DFT results

Within r2SCAN + SOC, hole carriers in tetragonal terbium oxytelluride [I4/mmm, No. 139] is found to have an absolute Seebeck coefficient S(T = 300 K) at doping level N = 1e+18 cm⁻³ of 625 μV/K, an absolute Seebeck coefficient S(T = 300 K) at doping level N = 1e+19 cm⁻³ of 427 μV/K, an absolute Seebeck coefficient S(T = 300 K) at doping level N = 1e+20 cm⁻³ of 233 μV/K and an absolute Seebeck coefficient S(T = 300 K) at doping level N = 1e+21 cm⁻³ of 69 μV/K.
Within PBEsol + SOC, tetragonal Al4 Ge2 Ir1 Y2 [I4/mmm, No. 139] is found to have a bulk resistivity at room temperature of 25 μΩ·cm.